Simulation summary

With r2SCAN ΔSCF on r2SCAN+rVV10 geometries, we obtain for a surface Mo atom (bonded to O and 10 Mo, and to O of the adsorbate; 1.1 Å below the adsorbate-free surface's top heavy atom) beside intact adsorbed H2O2 on Mo(110)-(2×1) with 0.5 ML of O in threefold hollow sites (surface coverage 0.89 nm⁻²) (remark: at best metastable, as a reacted form is lower) a core-level Mo 3d5/2 binding energy (from the Fermi level, calibrated to one measured line) of 228.08 eV, a core-level Mo 3d5/2 binding-energy shift (relative to the substrate's own line) of 0.18 eV, an initial-state part of the Mo 3d5/2 shift (relative to the substrate's own line) of 0.33 eV and a final-state (screening) part of the Mo 3d5/2 shift (relative to the substrate's own line) of -0.15 eV.